DFT results

At the r2SCAN level, a Mn dopant on a Si site in 4H-SiC (4H, Si(k) site, charge state -2, 5 unpaired electrons) shows a distance from Mn to C (the 4 nearest C) of 2.06 Å and a stretching force constant between Mn and C (the 4 nearest C) of 7.9 eV/Å².